| compound | space group | system | theory | remark | result |
|---|---|---|---|---|---|
| CoSn4 | Ccce | on the lattice of AuSn4 | GGA-PBEsol | - | DOS within ~0.2 eV of EF 0.584 states/eV per atom |
| NbTiSb | I4/mmm | - | r2SCAN+rVV10 | - | DOS within ~0.2 eV of EF 0.669 states/eV per atom |
| VPtSe2Te2 | - | sheet, on the lattice of TaPtSe2Te2 | r²SCAN | - | DOS within ~0.2 eV of EF 0.234 states/eV per atom; electron spin polarization in an energy window around EF 23.20 %; largest single-site spin moment (m_max) 1.373 μ_B |
| ZnRuBa₂O₆ | I4/mmm | on the lattice of Sr2RuZnO6 | PBEsol+SOC | - | DOS within ~0.2 eV of EF 0.524 states/eV per atom; largest single-site spin moment (m_max) 1.138 μ_B; maximum absolute site-resolved orbital moment m_orb 0.044 μ_B |
| NbSrSb₂ | R-3m | - | HSE | - | DOS within ~0.2 eV of EF 0.518 states/eV per atom |
| Nb₂CSe₂ | R-3m | +2% biaxial strain in the (0001) plane | rev-vdW-DF2 | doubtful: the average over energy may be far from the value at the Fermi level itself, and can even change the other way | DOS within ~0.2 eV of EF 0.252 states/eV per atom |
| Cd₂V₃HfC₂ | P3m1 | - | r²SCAN | doubtful: the average over energy may be far from the value at the Fermi level itself, and can even change the other way | DOS within ~0.2 eV of EF 0.604 states/eV per atom |
| GaNi₂BiO₆ | R3 | - | vdW-DF-cx+U | - | DOS within ~0.2 eV of EF 0.394 states/eV per atom; electron spin polarization in an energy window around EF -26.77 % |
| SnPdCaGe | R3m | on the lattice of CaPdGaGe | revTPSS | - | DOS within ~0.2 eV of EF 0.420 states/eV per atom; average electron speed at the Fermi level 5.605 10⁵ m/s |
| Ti₃Sc₂N₄ | P-3m1 | +1% biaxial strain in the (0001) plane | LDA | - | DOS within ~0.2 eV of EF 0.480 states/eV per atom |
| Bi₂VZr₃Ta₃ | P-62m | - | AM05 | - | DOS within ~0.2 eV of EF 0.950 states/eV per atom |
| Co₂YP₂ | I4/mmm | - | r2SCAN-L | - | DOS within ~0.2 eV of EF 0.376 states/eV per atom; electron spin polarization in an energy window around EF 6.04 %; largest single-site spin moment (m_max) 0.683 μ_B |
| MgPdGa | I4mm | - | GGA-PBEsol | - | DOS within ~0.2 eV of EF 0.281 states/eV per atom; average electron speed at the Fermi level 8.534 10⁵ m/s; G_Hill 41.41 GPa; E_VRH 108.3 GPa; C11 131.0 GPa; C12 103.9 GPa |
| Mo₂La₂C₃ | C2/m | - | TM | doubtful: the average over energy may be far from the value at the Fermi level itself, and can even change the other way | DOS within ~0.2 eV of EF 0.409 states/eV per atom |
| Pt₂HfSe₄Te₂ | Cm | +2% biaxial strain in the (001) plane, other dimensions held | LDA | - | DOS within ~0.2 eV of EF 0.181 states/eV per atom |
| LuAg2 | P6/mmm | - | r²SCAN | - | DOS within ~0.2 eV of EF 0.593 states/eV per atom; average electron speed at the Fermi level 6.124 10⁵ m/s |